Relaxed structures from a DFT study of these cases:
- a 2-atom Mg cluster on TiN(111), with a full layer of O in the places of the next N
- a single Mg adatom on TiN(111), with a full layer of O in the places of the next N
- a 3-atom Mg cluster on TiN(111), with a full layer of O in the places of the next N
- a 4-atom Mg cluster on TiN(111), with a full layer of O in the places of the next N

They can include metastable forms and reference structures, such as a clean host or a free molecule. Learned potentials proposed many of the starting structures, and made any amorphous part.

A slab (MgN36O24Ti48), relaxed in r2SCAN+rVV10 with the first 48 atoms held:
109
Lattice="10.3475 0 0 -5.1737 8.9612 0 0 0 27.7" pbc="T T F"
O 1.725 0 2
O 6.898 0 2
O -0.862 1.494 2
O 4.311 1.494 2
O 1.725 2.987 2
O 6.898 2.987 2
O -0.862 4.481 2
O 4.311 4.481 2
O -3.449 5.974 2
O 1.725 5.974 2
O -0.862 7.468 2
O 4.311 7.468 2
Ti 3.449 0 2.95
Ti 8.623 0 2.95
Ti 0.862 1.494 2.95
Ti 6.036 1.494 2.95
Ti -1.725 2.987 2.95
Ti 3.449 2.987 2.95
Ti 0.862 4.481 2.95
Ti 6.036 4.481 2.95
Ti -1.725 5.974 2.95
Ti 3.449 5.974 2.95
Ti -4.312 7.468 2.95
Ti 0.862 7.468 2.95
N 0 0 4.17
N 5.174 0 4.17
N 2.587 1.494 4.17
N 7.761 1.494 4.17
N 0 2.987 4.17
N 5.174 2.987 4.17
N -2.587 4.481 4.17
N 2.587 4.481 4.17
N 0 5.974 4.17
N 5.174 5.974 4.17
N -2.587 7.468 4.17
N 2.587 7.468 4.17
Ti 1.725 0 5.389
Ti 6.898 0 5.389
Ti -0.862 1.494 5.389
Ti 4.311 1.494 5.389
Ti 1.725 2.987 5.389
Ti 6.898 2.987 5.389
Ti -0.862 4.481 5.389
Ti 4.311 4.481 5.389
Ti -3.449 5.974 5.389
Ti 1.725 5.974 5.389
Ti -0.862 7.468 5.389
Ti 4.311 7.468 5.389
N 3.447 0.004 6.614
N 8.623 0.001 6.609
N 0.86 1.49 6.614
N 6.033 1.498 6.614
N 3.449 2.986 6.609
N 8.621 2.983 6.614
N 0.861 4.478 6.604
N 6.041 4.481 6.614
N -1.726 5.974 6.609
N 3.452 5.974 6.604
N -4.307 7.467 6.614
N 0.861 7.47 6.604
Ti 2.583 1.502 7.835
Ti 7.757 1.483 7.834
Ti 0.005 2.996 7.83
Ti 5.167 2.994 7.835
Ti -2.577 4.481 7.835
Ti 2.585 4.482 7.81
Ti 0.001 5.974 7.81
Ti 5.162 5.973 7.828
Ti -2.577 7.465 7.835
Ti 2.586 7.465 7.808
Ti 0.005 8.951 7.828
Ti 5.167 8.953 7.834
N 1.725 5.974 9.029
N 1.724 0 9.075
N 6.907 0.015 9.054
N 4.309 1.498 9.074
N 9.482 1.489 9.074
N 1.733 2.972 9.055
N 6.898 2.987 9.075
N -0.88 4.481 9.055
N 4.321 4.466 9.055
N -3.444 5.974 9.074
N -0.88 7.469 9.055
N 4.32 7.483 9.054
Ti 0.835 4.434 10.169
Ti 3.503 5.975 10.168
Ti 0.836 7.515 10.168
Ti 3.447 0.021 10.317
Ti 0.849 1.482 10.316
Ti 6.021 1.51 10.318
Ti 3.435 3.012 10.306
Ti 8.62 2.97 10.316
Ti 6.056 4.49 10.317
Ti -1.696 5.974 10.306
Ti -4.29 7.463 10.318
Ti 3.437 8.94 10.307
O 0.001 2.99 11.245
O 5.17 5.975 11.244
O 0.003 8.958 11.244
O 2.578 1.505 11.251
O 7.751 1.481 11.251
O 5.169 3.001 11.251
O -2.573 4.479 11.251
O -2.573 7.47 11.251
O 5.168 8.947 11.251
O 2.544 4.557 11.364
O 0.088 5.975 11.364
O 2.544 7.393 11.363
Mg 1.725 5.975 12.407

A slab (MgN36O24Ti48), relaxed in RPBE with the first 48 atoms held:
109
Lattice="10.3475 0 0 -5.1737 8.9612 0 0 0 27.7" pbc="T T F"
O 1.725 0 2
O 6.898 0 2
O -0.862 1.494 2
O 4.311 1.494 2
O 1.725 2.987 2
O 6.898 2.987 2
O -0.862 4.481 2
O 4.311 4.481 2
O -3.449 5.974 2
O 1.725 5.974 2
O -0.862 7.468 2
O 4.311 7.468 2
Ti 3.449 0 2.95
Ti 8.623 0 2.95
Ti 0.862 1.494 2.95
Ti 6.036 1.494 2.95
Ti -1.725 2.987 2.95
Ti 3.449 2.987 2.95
Ti 0.862 4.481 2.95
Ti 6.036 4.481 2.95
Ti -1.725 5.974 2.95
Ti 3.449 5.974 2.95
Ti -4.312 7.468 2.95
Ti 0.862 7.468 2.95
N 0 0 4.17
N 5.174 0 4.17
N 2.587 1.494 4.17
N 7.761 1.494 4.17
N 0 2.987 4.17
N 5.174 2.987 4.17
N -2.587 4.481 4.17
N 2.587 4.481 4.17
N 0 5.974 4.17
N 5.174 5.974 4.17
N -2.587 7.468 4.17
N 2.587 7.468 4.17
Ti 1.725 0 5.389
Ti 6.898 0 5.389
Ti -0.862 1.494 5.389
Ti 4.311 1.494 5.389
Ti 1.725 2.987 5.389
Ti 6.898 2.987 5.389
Ti -0.862 4.481 5.389
Ti 4.311 4.481 5.389
Ti -3.449 5.974 5.389
Ti 1.725 5.974 5.389
Ti -0.862 7.468 5.389
Ti 4.311 7.468 5.389
N 3.447 0.004 6.645
N 8.623 0 6.641
N 0.86 1.49 6.645
N 6.033 1.497 6.645
N 3.449 2.987 6.641
N 8.621 2.983 6.645
N 0.861 4.478 6.636
N 6.04 4.481 6.645
N -1.725 5.974 6.641
N 3.452 5.974 6.636
N -4.307 7.467 6.645
N 0.861 7.47 6.636
Ti 2.582 1.502 7.888
Ti 7.756 1.484 7.888
Ti 0.005 2.996 7.882
Ti 5.168 2.995 7.888
Ti -2.577 4.481 7.888
Ti 2.585 4.483 7.864
Ti 0.003 5.974 7.864
Ti 5.163 5.974 7.881
Ti -2.577 7.467 7.888
Ti 2.585 7.465 7.863
Ti 0.005 8.952 7.881
Ti 5.168 8.953 7.888
N 1.724 0 9.149
N 6.905 0.015 9.128
N 4.308 1.5 9.148
N 9.481 1.487 9.147
N 1.732 2.972 9.128
N 6.898 2.987 9.149
N -0.879 4.479 9.128
N 4.321 4.468 9.128
N -3.442 5.974 9.148
N 1.725 5.974 9.103
N -0.878 7.47 9.128
N 4.321 7.481 9.128
Ti 0.839 4.441 10.264
Ti 3.496 5.975 10.263
Ti 0.84 7.508 10.263
Ti 3.447 0.02 10.411
Ti 0.849 1.483 10.409
Ti 6.021 1.508 10.411
Ti 3.436 3.01 10.399
Ti 8.62 2.97 10.409
Ti 6.054 4.489 10.411
Ti -1.699 5.974 10.399
Ti -4.292 7.462 10.411
Ti 3.438 8.941 10.4
O 2.58 1.504 11.378
O 7.753 1.482 11.377
O 0.002 2.99 11.369
O 5.168 2.998 11.378
O -2.575 4.48 11.378
O 5.17 5.975 11.368
O -2.575 7.469 11.378
O 5.168 8.949 11.377
O 0.002 8.958 11.368
O 2.549 4.547 11.494
O 0.076 5.975 11.494
O 2.549 7.402 11.493
Mg 1.725 5.975 12.571

A slab (MgN36O24Ti48), relaxed in PBEsol with the first 48 atoms held:
109
Lattice="10.3475 0 0 -5.1737 8.9612 0 0 0 27.7" pbc="T T F"
O 1.725 0 2
O 6.898 0 2
O -0.862 1.494 2
O 4.311 1.494 2
O 1.725 2.987 2
O 6.898 2.987 2
O -0.862 4.481 2
O 4.311 4.481 2
O -3.449 5.974 2
O 1.725 5.974 2
O -0.862 7.468 2
O 4.311 7.468 2
Ti 3.449 0 2.95
Ti 8.623 0 2.95
Ti 0.862 1.494 2.95
Ti 6.036 1.494 2.95
Ti -1.725 2.987 2.95
Ti 3.449 2.987 2.95
Ti 0.862 4.481 2.95
Ti 6.036 4.481 2.95
Ti -1.725 5.974 2.95
Ti 3.449 5.974 2.95
Ti -4.312 7.468 2.95
Ti 0.862 7.468 2.95
N 0 0 4.17
N 5.174 0 4.17
N 2.587 1.494 4.17
N 7.761 1.494 4.17
N 0 2.987 4.17
N 5.174 2.987 4.17
N -2.587 4.481 4.17
N 2.587 4.481 4.17
N 0 5.974 4.17
N 5.174 5.974 4.17
N -2.587 7.468 4.17
N 2.587 7.468 4.17
Ti 1.725 0 5.389
Ti 6.898 0 5.389
Ti -0.862 1.494 5.389
Ti 4.311 1.494 5.389
Ti 1.725 2.987 5.389
Ti 6.898 2.987 5.389
Ti -0.862 4.481 5.389
Ti 4.311 4.481 5.389
Ti -3.449 5.974 5.389
Ti 1.725 5.974 5.389
Ti -0.862 7.468 5.389
Ti 4.311 7.468 5.389
N 3.447 0.004 6.599
N 8.623 0 6.595
N 0.86 1.49 6.599
N 6.033 1.497 6.599
N 3.449 2.987 6.596
N 8.621 2.983 6.599
N 0.861 4.479 6.591
N 6.041 4.481 6.599
N -1.724 5.974 6.595
N 3.452 5.974 6.591
N -4.307 7.467 6.599
N 0.861 7.47 6.591
Ti 2.583 1.502 7.811
Ti 7.757 1.484 7.81
Ti 0.003 2.993 7.805
Ti 5.167 2.994 7.811
Ti -2.577 4.482 7.811
Ti 2.586 4.482 7.791
Ti 0.001 5.974 7.791
Ti 5.167 5.974 7.804
Ti -2.577 7.466 7.811
Ti 2.586 7.466 7.79
Ti 0.003 8.955 7.804
Ti 5.167 8.954 7.81
N 1.725 0 9.039
N 6.905 0.016 9.021
N 4.307 1.501 9.039
N 9.481 1.487 9.039
N 1.732 2.972 9.021
N 6.898 2.987 9.039
N -0.879 4.479 9.021
N 4.322 4.467 9.021
N -3.441 5.974 9.039
N 1.725 5.974 8.998
N -0.879 7.47 9.021
N 4.322 7.482 9.021
Ti 0.836 4.435 10.129
Ti 3.502 5.975 10.128
Ti 0.837 7.513 10.128
Ti 3.447 0.018 10.271
Ti 0.849 1.483 10.27
Ti 6.022 1.506 10.271
Ti 3.438 3.006 10.26
Ti 8.62 2.971 10.27
Ti 6.053 4.488 10.271
Ti -1.702 5.974 10.26
Ti -4.294 7.462 10.271
Ti 3.439 8.944 10.261
O 2.58 1.503 11.207
O 7.753 1.483 11.207
O 0.002 2.991 11.201
O 5.169 2.998 11.207
O -2.575 4.479 11.207
O 5.169 5.974 11.201
O -2.575 7.469 11.207
O 5.168 8.95 11.207
O 0.002 8.958 11.201
O 2.547 4.551 11.32
O 0.081 5.974 11.32
O 2.547 7.398 11.319
Mg 1.725 5.975 12.361

A slab (Mg2N36O24Ti48, net moment 0.9 μB), relaxed in r2SCAN+rVV10 with the first 48 atoms held:
110
Lattice="10.3475 0 0 -5.1737 8.9612 0 0 0 27.7" pbc="T T F"
O 1.725 0 2
O 6.898 0 2
O -0.862 1.494 2
O 4.311 1.494 2
O 1.725 2.987 2
O 6.898 2.987 2
O -0.862 4.481 2
O 4.311 4.481 2
O -3.449 5.974 2
O 1.725 5.974 2
O -0.862 7.468 2
O 4.311 7.468 2
Ti 3.449 0 2.95
Ti 8.623 0 2.95
Ti 0.862 1.494 2.95
Ti 6.036 1.494 2.95
Ti -1.725 2.987 2.95
Ti 3.449 2.987 2.95
Ti 0.862 4.481 2.95
Ti 6.036 4.481 2.95
Ti -1.725 5.974 2.95
Ti 3.449 5.974 2.95
Ti -4.312 7.468 2.95
Ti 0.862 7.468 2.95
N 0 0 4.17
N 5.174 0 4.17
N 2.587 1.494 4.17
N 7.761 1.494 4.17
N 0 2.987 4.17
N 5.174 2.987 4.17
N -2.587 4.481 4.17
N 2.587 4.481 4.17
N 0 5.974 4.17
N 5.174 5.974 4.17
N -2.587 7.468 4.17
N 2.587 7.468 4.17
Ti 1.725 0 5.389
Ti 6.898 0 5.389
Ti -0.862 1.494 5.389
Ti 4.311 1.494 5.389
Ti 1.725 2.987 5.389
Ti 6.898 2.987 5.389
Ti -0.862 4.481 5.389
Ti 4.311 4.481 5.389
Ti -3.449 5.974 5.389
Ti 1.725 5.974 5.389
Ti -0.862 7.468 5.389
Ti 4.311 7.468 5.389
N 3.447 0.006 6.615
N 0.861 1.496 6.612
N 6.032 1.487 6.617
N 3.449 2.983 6.617
N 8.622 2.984 6.606
N 0.869 4.482 6.611
N 6.033 4.479 6.606
N -1.722 5.979 6.602
N 3.452 5.974 6.612
N -4.313 7.474 6.611
N 0.868 7.469 6.615
N 3.446 8.959 6.616
Ti 0 0.005 7.846
Ti 7.763 1.504 7.834
Ti -0.004 2.994 7.823
Ti 5.182 2.994 7.834
Ti -2.585 4.484 7.8
Ti 2.591 4.483 7.846
Ti -0.009 5.977 7.823
Ti 5.182 5.975 7.823
Ti -2.581 7.462 7.823
Ti -0.008 8.947 7.847
Ti 2.576 1.493 7.852
Ti 2.592 7.458 7.852
N 6.888 2.97 9.045
N -0.86 4.472 9.032
N 6.89 5.972 9.032
N 1.729 0.019 9.068
N 4.309 1.489 9.086
N 9.484 1.49 9.069
N 1.731 2.973 9.068
N 4.309 4.478 9.069
N 1.739 5.987 9.068
N -0.85 7.488 9.057
N 4.296 7.467 9.068
N 1.721 8.957 9.085
Ti -1.708 6.003 10.127
Ti 8.597 2.958 10.201
Ti 6.024 4.444 10.202
Ti 0.926 4.483 10.199
Ti -4.341 7.524 10.199
Ti 0.842 1.52 10.321
Ti 6.015 1.457 10.339
Ti 3.455 2.973 10.331
Ti 3.482 5.97 10.321
Ti 0.866 7.437 10.317
Ti -1.753 8.949 10.317
Ti 3.434 8.959 10.331
O 10.34 0.008 11.26
O 2.574 1.496 11.268
O 7.753 1.51 11.253
O 5.191 2.988 11.253
O 2.597 4.478 11.26
O -0.04 5.896 11.347
O -2.634 7.394 11.347
O 2.595 7.458 11.268
O -0.011 8.942 11.262
O -0.057 3.083 11.372
O -2.543 4.556 11.419
O 5.285 5.973 11.372
Mg -0.825 4.503 12.541
Mg -3.449 6.018 12.542

A slab (Mg2N36O24Ti48, net moment 0.9 μB), relaxed in RPBE with the first 48 atoms held:
110
Lattice="10.3475 0 0 -5.1737 8.9612 0 0 0 27.7" pbc="T T F"
O 1.725 0 2
O 6.898 0 2
O -0.862 1.494 2
O 4.311 1.494 2
O 1.725 2.987 2
O 6.898 2.987 2
O -0.862 4.481 2
O 4.311 4.481 2
O -3.449 5.974 2
O 1.725 5.974 2
O -0.862 7.468 2
O 4.311 7.468 2
Ti 3.449 0 2.95
Ti 8.623 0 2.95
Ti 0.862 1.494 2.95
Ti 6.036 1.494 2.95
Ti -1.725 2.987 2.95
Ti 3.449 2.987 2.95
Ti 0.862 4.481 2.95
Ti 6.036 4.481 2.95
Ti -1.725 5.974 2.95
Ti 3.449 5.974 2.95
Ti -4.312 7.468 2.95
Ti 0.862 7.468 2.95
N 0 0 4.17
N 5.174 0 4.17
N 2.587 1.494 4.17
N 7.761 1.494 4.17
N 0 2.987 4.17
N 5.174 2.987 4.17
N -2.587 4.481 4.17
N 2.587 4.481 4.17
N 0 5.974 4.17
N 5.174 5.974 4.17
N -2.587 7.468 4.17
N 2.587 7.468 4.17
Ti 1.725 0 5.389
Ti 6.898 0 5.389
Ti -0.862 1.494 5.389
Ti 4.311 1.494 5.389
Ti 1.725 2.987 5.389
Ti 6.898 2.987 5.389
Ti -0.862 4.481 5.389
Ti 4.311 4.481 5.389
Ti -3.449 5.974 5.389
Ti 1.725 5.974 5.389
Ti -0.862 7.468 5.389
Ti 4.311 7.468 5.389
N 3.447 0.004 6.647
N 0.861 1.496 6.644
N 6.033 1.488 6.649
N 3.449 2.984 6.648
N 8.622 2.985 6.639
N 0.868 4.482 6.643
N 6.034 4.479 6.639
N -1.722 5.978 6.636
N 3.452 5.974 6.644
N -4.313 7.474 6.643
N 0.867 7.468 6.647
N 3.446 8.96 6.648
Ti 0 0.005 7.898
Ti 2.577 1.494 7.905
Ti 7.761 1.502 7.888
Ti -0.003 2.995 7.878
Ti 5.181 2.992 7.888
Ti -2.585 4.485 7.861
Ti 2.591 4.483 7.898
Ti -0.008 5.975 7.879
Ti 5.182 5.976 7.878
Ti -2.583 7.461 7.879
Ti 2.592 7.459 7.904
Ti -0.008 8.948 7.899
N 1.728 0.02 9.14
N 9.483 1.491 9.142
N 1.732 2.974 9.141
N 6.888 2.97 9.119
N -0.86 4.474 9.106
N 4.31 4.478 9.142
N 1.74 5.987 9.14
N 6.891 5.973 9.106
N -0.852 7.486 9.131
N 4.296 7.468 9.141
N 4.309 1.488 9.159
N 1.721 8.956 9.159
Ti -1.711 5.998 10.229
Ti 8.603 2.963 10.294
Ti 0.915 4.483 10.288
Ti 6.025 4.452 10.294
Ti -4.336 7.515 10.288
Ti 0.845 1.513 10.413
Ti 6.019 1.464 10.432
Ti 3.454 2.976 10.423
Ti 3.474 5.969 10.413
Ti 0.867 7.441 10.408
Ti -1.75 8.952 10.408
Ti 3.437 8.96 10.423
O 10.341 0.008 11.384
O 2.576 1.496 11.393
O 7.754 1.508 11.378
O 5.189 2.989 11.378
O 2.597 4.479 11.384
O 2.595 7.459 11.393
O -0.01 8.944 11.387
O -0.049 3.072 11.502
O -0.032 5.904 11.476
O 5.271 5.974 11.502
O -2.631 7.405 11.476
O -2.548 4.549 11.554
Mg -0.812 4.499 12.71
Mg -3.458 6.027 12.71

A slab (Mg2N36O24Ti48, net moment 0.9 μB), relaxed in PBEsol with the first 48 atoms held:
110
Lattice="10.3475 0 0 -5.1737 8.9612 0 0 0 27.7" pbc="T T F"
O 1.725 0 2
O 6.898 0 2
O -0.862 1.494 2
O 4.311 1.494 2
O 1.725 2.987 2
O 6.898 2.987 2
O -0.862 4.481 2
O 4.311 4.481 2
O -3.449 5.974 2
O 1.725 5.974 2
O -0.862 7.468 2
O 4.311 7.468 2
Ti 3.449 0 2.95
Ti 8.623 0 2.95
Ti 0.862 1.494 2.95
Ti 6.036 1.494 2.95
Ti -1.725 2.987 2.95
Ti 3.449 2.987 2.95
Ti 0.862 4.481 2.95
Ti 6.036 4.481 2.95
Ti -1.725 5.974 2.95
Ti 3.449 5.974 2.95
Ti -4.312 7.468 2.95
Ti 0.862 7.468 2.95
N 0 0 4.17
N 5.174 0 4.17
N 2.587 1.494 4.17
N 7.761 1.494 4.17
N 0 2.987 4.17
N 5.174 2.987 4.17
N -2.587 4.481 4.17
N 2.587 4.481 4.17
N 0 5.974 4.17
N 5.174 5.974 4.17
N -2.587 7.468 4.17
N 2.587 7.468 4.17
Ti 1.725 0 5.389
Ti 6.898 0 5.389
Ti -0.862 1.494 5.389
Ti 4.311 1.494 5.389
Ti 1.725 2.987 5.389
Ti 6.898 2.987 5.389
Ti -0.862 4.481 5.389
Ti 4.311 4.481 5.389
Ti -3.449 5.974 5.389
Ti 1.725 5.974 5.389
Ti -0.862 7.468 5.389
Ti 4.311 7.468 5.389
N 3.447 0.005 6.601
N 0.861 1.496 6.599
N 6.033 1.488 6.602
N 3.449 2.984 6.602
N 8.622 2.984 6.594
N 0.868 4.482 6.598
N 6.034 4.479 6.594
N -1.722 5.978 6.591
N 3.452 5.975 6.599
N -4.313 7.474 6.597
N 0.868 7.468 6.601
N 3.446 8.959 6.602
Ti -0.002 0.008 7.821
Ti 2.578 1.493 7.827
Ti 7.762 1.501 7.81
Ti -0.004 2.994 7.804
Ti 5.179 2.991 7.81
Ti -2.586 4.482 7.785
Ti 2.594 4.483 7.821
Ti -0.005 5.976 7.803
Ti 5.181 5.975 7.804
Ti -2.583 7.464 7.803
Ti 2.591 7.46 7.827
Ti -0.008 8.948 7.822
N 1.727 0.021 9.033
N 4.308 1.487 9.049
N 9.483 1.491 9.035
N 1.732 2.974 9.033
N 6.888 2.969 9.012
N -0.86 4.474 9.001
N 4.31 4.478 9.035
N 1.741 5.987 9.033
N 6.891 5.973 9.001
N -0.851 7.487 9.024
N 4.296 7.468 9.033
N 1.72 8.955 9.049
Ti -1.709 6.001 10.091
Ti 8.601 2.956 10.161
Ti 6.02 4.446 10.161
Ti 0.922 4.483 10.157
Ti -4.339 7.52 10.157
Ti 0.847 1.512 10.273
Ti 6.019 1.464 10.289
Ti 3.454 2.976 10.282
Ti 3.473 5.97 10.273
Ti 0.867 7.444 10.27
Ti -1.747 8.953 10.27
Ti 3.437 8.96 10.282
O 10.342 0.006 11.216
O 2.576 1.496 11.223
O 7.755 1.508 11.21
O 5.189 2.99 11.21
O 2.595 4.479 11.216
O 2.594 7.46 11.223
O -0.009 8.945 11.217
O -0.052 3.077 11.328
O -0.037 5.901 11.305
O 5.277 5.974 11.328
O -2.632 7.399 11.305
O -2.546 4.552 11.378
Mg -0.821 4.5 12.5
Mg -3.453 6.02 12.5

A slab (Mg3N36O24Ti48), relaxed in r2SCAN+rVV10 with the first 48 atoms held:
111
Lattice="10.3475 0 0 -5.1737 8.9612 0 0 0 27.7" pbc="T T F"
O 1.725 0 2
O 6.898 0 2
O -0.862 1.494 2
O 4.311 1.494 2
O 1.725 2.987 2
O 6.898 2.987 2
O -0.862 4.481 2
O 4.311 4.481 2
O -3.449 5.974 2
O 1.725 5.974 2
O -0.862 7.468 2
O 4.311 7.468 2
Ti 3.449 0 2.95
Ti 8.623 0 2.95
Ti 0.862 1.494 2.95
Ti 6.036 1.494 2.95
Ti -1.725 2.987 2.95
Ti 3.449 2.987 2.95
Ti 0.862 4.481 2.95
Ti 6.036 4.481 2.95
Ti -1.725 5.974 2.95
Ti 3.449 5.974 2.95
Ti -4.312 7.468 2.95
Ti 0.862 7.468 2.95
N 0 0 4.17
N 5.174 0 4.17
N 2.587 1.494 4.17
N 7.761 1.494 4.17
N 0 2.987 4.17
N 5.174 2.987 4.17
N -2.587 4.481 4.17
N 2.587 4.481 4.17
N 0 5.974 4.17
N 5.174 5.974 4.17
N -2.587 7.468 4.17
N 2.587 7.468 4.17
Ti 1.725 0 5.389
Ti 6.898 0 5.389
Ti -0.862 1.494 5.389
Ti 4.311 1.494 5.389
Ti 1.725 2.987 5.389
Ti 6.898 2.987 5.389
Ti -0.862 4.481 5.389
Ti 4.311 4.481 5.389
Ti -3.449 5.974 5.389
Ti 1.725 5.974 5.389
Ti -0.862 7.468 5.389
Ti 4.311 7.468 5.389
N 3.446 0.005 6.616
N 0.859 1.486 6.612
N 6.036 1.494 6.616
N 3.457 2.987 6.612
N 8.619 2.98 6.612
N 0.862 4.481 6.606
N 6.042 4.481 6.616
N -1.729 5.981 6.612
N 3.457 5.975 6.612
N -4.312 7.468 6.616
N 0.859 7.475 6.612
N 3.446 8.956 6.616
Ti 2.579 1.508 7.837
Ti 0.001 2.99 7.818
Ti -2.57 4.481 7.837
Ti 2.583 4.481 7.818
Ti 0.002 5.971 7.818
Ti 2.578 7.453 7.836
Ti 5.166 0.004 7.853
Ti 7.761 1.485 7.854
Ti 5.181 2.992 7.854
Ti 5.181 5.969 7.853
Ti -2.586 7.476 7.854
Ti 5.166 8.957 7.854
N 1.731 2.975 9.039
N -0.876 4.481 9.038
N 1.731 5.986 9.038
N 6.898 0.003 9.079
N 4.315 1.493 9.079
N 9.472 1.471 9.058
N 6.896 2.985 9.079
N 4.337 4.481 9.058
N -3.452 5.977 9.079
N -0.875 7.49 9.058
N 4.315 7.469 9.079
N -3.45 8.958 9.079
Ti 0.863 4.481 10.095
Ti 0.829 1.454 10.219
Ti 8.606 2.939 10.219
Ti 3.5 2.997 10.218
Ti -1.741 6.023 10.218
Ti 3.499 5.965 10.218
Ti 0.829 7.507 10.218
Ti 3.432 0.03 10.323
Ti 6.035 1.494 10.345
Ti 6.07 4.481 10.323
Ti -4.311 7.467 10.345
Ti 3.432 8.932 10.323
O 5.166 0 11.275
O 10.339 0 11.274
O 7.765 1.487 11.274
O 5.178 2.995 11.274
O 5.178 5.967 11.275
O -2.582 7.475 11.275
O 2.522 1.607 11.389
O 0.033 3.044 11.409
O -2.456 4.481 11.389
O 2.521 4.481 11.409
O 0.033 5.917 11.409
O 2.522 7.355 11.389
Mg 1.722 2.991 12.601
Mg -0.858 4.481 12.602
Mg 1.722 5.97 12.602

A slab (Mg3N36O24Ti48, net moment 1 μB), relaxed in r2SCAN+rVV10 with the first 48 atoms held:
111
Lattice="10.3475 0 0 -5.1737 8.9612 0 0 0 27.7" pbc="T T F"
O 1.725 0 2
O 6.898 0 2
O -0.862 1.494 2
O 4.311 1.494 2
O 1.725 2.987 2
O 6.898 2.987 2
O -0.862 4.481 2
O 4.311 4.481 2
O -3.449 5.974 2
O 1.725 5.974 2
O -0.862 7.468 2
O 4.311 7.468 2
Ti 3.449 0 2.95
Ti 8.623 0 2.95
Ti 0.862 1.494 2.95
Ti 6.036 1.494 2.95
Ti -1.725 2.987 2.95
Ti 3.449 2.987 2.95
Ti 0.862 4.481 2.95
Ti 6.036 4.481 2.95
Ti -1.725 5.974 2.95
Ti 3.449 5.974 2.95
Ti -4.312 7.468 2.95
Ti 0.862 7.468 2.95
N 0 0 4.17
N 5.174 0 4.17
N 2.587 1.494 4.17
N 7.761 1.494 4.17
N 0 2.987 4.17
N 5.174 2.987 4.17
N -2.587 4.481 4.17
N 2.587 4.481 4.17
N 0 5.974 4.17
N 5.174 5.974 4.17
N -2.587 7.468 4.17
N 2.587 7.468 4.17
Ti 1.725 0 5.389
Ti 6.898 0 5.389
Ti -0.862 1.494 5.389
Ti 4.311 1.494 5.389
Ti 1.725 2.987 5.389
Ti 6.898 2.987 5.389
Ti -0.862 4.481 5.389
Ti 4.311 4.481 5.389
Ti -3.449 5.974 5.389
Ti 1.725 5.974 5.389
Ti -0.862 7.468 5.389
Ti 4.311 7.468 5.389
N 8.621 0.004 6.62
N 0.854 1.492 6.612
N 6.042 1.497 6.608
N -1.721 2.988 6.622
N 3.449 2.992 6.603
N 0.861 4.481 6.616
N 6.038 4.48 6.612
N -1.719 5.969 6.612
N 3.449 5.976 6.615
N 0.865 7.467 6.611
N 6.03 7.468 6.606
N -1.728 8.958 6.602
Ti 5.176 0.008 7.813
Ti 2.587 1.51 7.812
Ti 7.749 1.499 7.849
Ti 5.17 2.983 7.824
Ti -2.593 4.49 7.846
Ti 2.588 4.474 7.828
Ti 0.007 5.978 7.849
Ti 5.182 5.983 7.831
Ti -2.6 7.451 7.814
Ti 2.582 7.463 7.845
Ti 5.173 8.951 7.849
Ti 0.013 2.982 7.851
N 4.34 1.511 9.022
N 4.312 4.479 9.042
N -0.846 7.44 9.034
N -3.486 8.954 9.034
N 6.89 0.006 9.087
N 9.481 1.494 9.088
N 1.712 2.987 9.071
N 6.909 2.976 9.069
N -0.855 4.479 9.089
N -3.439 5.992 9.075
N 1.71 5.972 9.071
N 4.317 7.481 9.073
Ti -1.732 8.957 10.034
Ti 3.421 2.939 10.199
Ti 6.073 4.471 10.2
Ti 3.427 6.012 10.202
Ti 8.64 0.01 10.332
Ti 0.865 1.488 10.309
Ti 6.026 1.507 10.312
Ti -1.707 2.993 10.338
Ti 0.883 4.5 10.324
Ti -1.723 5.971 10.316
Ti 6.027 7.434 10.315
Ti 0.869 7.487 10.318
O 5.062 0.003 11.333
O 2.638 1.401 11.318
O 7.746 1.504 11.265
O 0.019 2.981 11.266
O 5.122 3.054 11.35
O -2.587 4.487 11.259
O 0.001 5.998 11.273
O 2.579 7.47 11.259
O -5.158 8.951 11.276
O 2.682 4.475 11.352
O 5.13 5.895 11.371
O -2.533 7.554 11.352
Mg 4.308 4.484 12.547
Mg -1.727 8.945 12.622
Mg 3.87 2.257 14.513
